Computed values

Q: What does DFT-PBEsol give for GdPd<sub>2</sub>In<sub>3</sub> [No. 191]?
A: The calculated band gap E<sub>g</sub> is 0.00 eV.

Q: What does evGW0@PBEsol give for InAl<sub>3</sub>P<sub>4</sub> [No. 38] (-2% biaxial strain parallel to (100))?
A: The calculated band gap E<sub>g</sub> is 2.05 eV.